Simulation summary

## ZrPdNiSn [F-43m]
r2SCAN-L results
calculated band gap: 0.0 eV